Si–O bond scission in Si(CH$_{3}$)$_{2}$(OH)–OSiH$_{3}$ (low-k SiCOH cluster model) by H$_{3}$PO$_{4}$ together with H$_{3}$O⁺ in water, 3 additional explicit water molecules, 1 M preassociated etchant, direct pathway without adduct formation by PBE0-D3(BJ)/SMD//B3LYP-D4 (remark: this method missed its lab check) => relative Gibbs energy of the pre-reactive complex (25 °C, separated reactants as zero) 12.5 kJ/mol, Gibbs energy of activation Δ‡G at 25 °C referenced to the separated reactants (Si–O bond making and breaking, 2 hydrogen transfers) 85.2 kJ/mol, G(product complex) − G(separated reactants) at 25 °C 20.4 kJ/mol
the aqueous oxidation of the Si-As bond of SiF3-AsH2 (a cluster model of arsenic-doped silicon) by H2O2, 3 further explicit waters, etchant at 1 mol/L, multistep oxidation by ωB97M-V/SMD//B3LYP-D4 (remark: this method missed its lab check) => relative Gibbs energy of the pre-reactive complex (25 °C, separated reactants as zero) 33.2 kJ/mol, Gibbs energy of activation for TS1 measured from the separated reactants (Si-O formation and H transfer, 25 °C) 41.3 kJ/mol, Gibbs free energy change for forming the intermediate adduct from the separated reactants at 25 °C 35.1 kJ/mol, ΔG‡ of TS2 measured from the separated reactants at 25 °C (As–O formation with Si–As and O–O scission and H transfer) 72.9 kJ/mol, G(product complex) − G(separated reactants) at 25 °C -379.4 kJ/mol
HF$_{2}$⁻ attack on SiH(SiH$_{3}$)F-H (a cluster representing silicon) with Si–H cleavage in water, explicit solvation by 3 further H2O, 1 mol dm⁻³ etchant, by an associative mechanism by ωB97M-V/C-PCM//B3LYP-D4 (remark: this method missed its lab check) => relative Gibbs energy of the pre-reactive complex (25 °C, separated reactants as zero) 22.7 kJ/mol, Gibbs free energy change for forming the intermediate adduct from the separated reactants at 25 °C 6.3 kJ/mol, Gibbs energy of the second transition state relative to the separated reactants (Si-O forms, Si-H breaks and H transfer, 25 °C) 56.1 kJ/mol, G(product complex) − G(separated reactants) at 25 °C -94.7 kJ/mol
aqueous cleavage of the Si-H bond of SiH-H on an edge of a ten-atom cage cut from silicon and capped with H, as on a (100) face (a cluster model of silicon) by water (helped by H3PO4), adduct-free direct pathway, 1 M etchant, 3 added explicit waters by PBE0-D3(BJ)/SMD//B3LYP-D4 (remark: this method missed its lab check) => relative Gibbs energy of the pre-reactive complex (25 °C, separated reactants as zero) 22.3 kJ/mol, Gibbs energy of the activated complex minus that of the isolated reactants at 25 °C (Si–O formation and Si–H rupture with 4-fold hydrogen transfer) 131.6 kJ/mol, G(product complex) − G(separated reactants) at 25 °C -13.0 kJ/mol
the aqueous cleavage of the Si-C bond of Si(OH)F2-CH3 (a cluster model of a low-k organosilicate) by F⁻ with NH4⁺, 3 further explicit waters, etchant at 1 mol/L, its parts already together, associative path by r2SCAN-D4/SMD//B3LYP-D4 (remark: this method missed its lab check) => relative Gibbs energy of the pre-reactive complex (25 °C, separated reactants as zero) 9.8 kJ/mol, free energy of the Si–F bond-forming transition state TS1 relative to the isolated reactants at 25 °C 28.0 kJ/mol, free energy of intermediate 1 (adduct) at 25 °C with respect to the separated reactants 9.6 kJ/mol, relative Gibbs energy of TS2 at 25 °C (forming Si–O bond, 2 H transfers, separated reactants = 0) 115.8 kJ/mol, free energy of intermediate 2 (an adduct) with respect to the isolated reactants at 25 °C 104.0 kJ/mol, ΔG(TS3, 2 H transfers) vs. separated reactants at 25 °C 114.5 kJ/mol
aqueous reaction of the OH⁻ ion with ZrF$_{3}$-NH$_{2}$ (a model cluster for the oxidised surface of zirconium nitride) that breaks the Zr–N bond, hydrolytic pathway, 1 M etchant, 3 added explicit waters by r2SCAN-D4/SMD//B3LYP-D4 (remark: this method missed its lab check; includes the metal's uptake of water; the metal may hold too few waters) => relative Gibbs energy of the pre-reactive complex (25 °C, separated reactants as zero) -183.4 kJ/mol, G(TS) − ΣG(isolated reactants) for Zr–N bond cleavage at 25 °C -140.4 kJ/mol, G(product complex) − G(separated reactants) at 25 °C -178.0 kJ/mol
the aqueous oxidation of the Ge-Ge bond of GeH2(GeH3)-GeH3 (a cluster model of germanium) by H2O2, 2 further explicit waters, etchant at 1 mol/L, one-step oxidation by ωB97M-V/C-PCM//B3LYP-D4 (remark: this method missed its lab check) => relative Gibbs energy of the pre-reactive complex (25 °C, separated reactants as zero) 45.7 kJ/mol, relative Gibbs energy of the TS referenced to separated reactants (2 Ge-O bonds formed, Ge-Ge bond broken, O-O bond broken, 25 °C) 172.5 kJ/mol, G(product complex) − G(separated reactants) at 25 °C -317.6 kJ/mol
aqueous Si-Cl bond breaking on post-halogen-etch Si (Si(SiH$_{3}$)$_{3}$-Cl cluster) with HF as the attacking species, explicit solvation by 2 further H2O, 1 mol dm⁻³ etchant, by an associative mechanism by ωB97M-V/SMD//B3LYP-D4 (remark: this method missed its lab check) => relative Gibbs energy of the pre-reactive complex (25 °C, separated reactants as zero) 30.3 kJ/mol, Gibbs energy of activation for TS1 measured from the separated reactants (Si-F formation and H transfer, 25 °C) 33.1 kJ/mol, Gibbs free energy change for forming the intermediate adduct from the separated reactants at 25 °C 25.4 kJ/mol, G(TS2) − G(separated reactants) for Si–Cl bond breaking with H transfer at 25 °C 58.2 kJ/mol, G(product complex) − G(separated reactants) at 25 °C 9.2 kJ/mol